TiCuGeSi (space group P4/nmm, No. 129)
functional: r2SCAN
volume per atom: 14 A^3/atom